At the SevenNet-l3i5 (machine-learned potential) level, Rb2PdH4 (I4/mmm) shows an incompressibility of 14 GPa.

According to MACE-MPA-0 (machine-learned potential), InMgNiPd (#216) has an incompressibility of 106 GPa.

At the hybrid DFT (HSE06) level, KRhSeS (C2/m) shows an incompressibility of 65 GPa.

At the MACE-MPA-0 (machine-learned potential) level, Bi₂La₃S (#164) shows an incompressibility of 51 GPa.

At the PET-OMat-S (machine-learned potential) level, Al₆CoGa₂ (#189) shows an incompressibility of 82 GPa.

According to DFT-PBEsol, Cl₅Fr₂MoO (#107) has an incompressibility of 11 GPa.

According to HSE03, Pd₄Si₃Sr₂Zn (#115) has an incompressibility of 97 GPa.

At the PET-OMAD-S (machine-learned potential) level, Ge₃Mo₂SiTa₄Zr₂ (#5) shows an incompressibility of 177 GPa.

At the DFT (r2SCAN) level, La₄Ni₂PdPt (#25) shows an incompressibility of 69 GPa.

At the DFT-PBEsol level, Hf2PdSi2 (C2/m) shows an incompressibility of 173 GPa.

According to DFT-PBEsol, Ag₄SbSe₄ (#12) has an incompressibility of 40 GPa.

At the DFT-PBEsol level, C₂GeInMo₄ (#187) shows an incompressibility of 208 GPa.